{"compound": "m-HfO2", "system": "Al–F complex (Al_Hf–F_i), charge -1, spin 1/2, about C1 symmetry, nucleus: Al with 5 O at 1.83 to 2.13 Å, part of the defect, 3.58 Å from the atom with the most spin", "method": "PBEsol on HSE06 geometries", "remark": "this charge is never the stable one", "quadrupole coupling constant CQ(²⁷Al) [MHz]": 6.88, "net unpaired spin inside the atomic Voronoi polyhedron [electrons]": 0.000}
{"compound": "wurtzite AlN", "system": "O–vacancy complex (O_N–V_Al), charge -1, spin 1/2, about C1 symmetry, nucleus: Al with 4 N at 1.87 to 1.90 Å, 1.87 Å from the atom with the most spin", "method": "PBEsol on HSE06 geometries", "quadrupole coupling constant CQ(²⁷Al) [MHz]": 3.56, "net unpaired spin inside the atomic Voronoi polyhedron [electrons]": 0.000}
{"compound": "sapphire (Al2O3)", "system": "C–N complex (C_Al–N_O), charge -1, spin 1/2, about C1 symmetry, nucleus: Al with 6 O at 1.75 to 2.12 Å, 3.15 Å from the atom with the most spin", "method": "PBEsol on HSE06 geometries", "remark": "this charge is never the stable one", "quadrupole coupling constant CQ(²⁷Al) [MHz]": -7.90, "net unpaired spin inside the atomic Voronoi polyhedron [electrons]": 0.009}
{"compound": "monoclinic Ga2O3", "system": "Al–O complex (Al_Ga–O_i), charge -1, spin 1/2, on the Ga site with 6 O at a mean 2.00 Å, about C1 symmetry, nucleus: Al with 6 O at 1.81 to 2.02 Å, part of the defect, 3.47 Å from the atom with the most spin", "method": "PBEsol on HSE06 geometries", "remark": "this charge is never the stable one", "quadrupole coupling constant CQ(²⁷Al) [MHz]": -6.05, "net unpaired spin inside the atomic Voronoi polyhedron [electrons]": 0.002}
{"compound": "ordered Hf0.5Zr0.5O2", "space_group": "Pc, no. 7", "system": "Al–vacancy complex (Al_Hf–V_O), polar orthorhombic phase, Hf and Zr in alternate (001) planes, charge +2, spin 1/2, on the O site with 2 Hf and 2 Zr at a mean 2.19 Å, about C1 symmetry, nucleus: Al with 6 O at 1.91 to 1.96 Å, part of the defect, 1.94 Å from the atom with the most spin", "method": "PBEsol on HSE06 geometries", "quadrupole coupling constant CQ(²⁷Al) [MHz]": 2.85, "net unpaired spin inside the atomic Voronoi polyhedron [electrons]": -0.006}
{"compound": "monoclinic ZrO2", "space_group": "P21/c, no. 14", "system": "substitutional Al on the Zr site (Al_Zr), charge 0, spin 1/2, about C1 symmetry, nucleus: Al with 6 O at 1.86 to 2.11 Å, part of the defect, 2.11 Å from the atom with the most spin", "method": "PBEsol on HSE06 geometries", "remark": "a lower, rearranged state exists", "quadrupole coupling constant CQ(²⁷Al) [MHz]": 5.35, "net unpaired spin inside the atomic Voronoi polyhedron [electrons]": -0.007}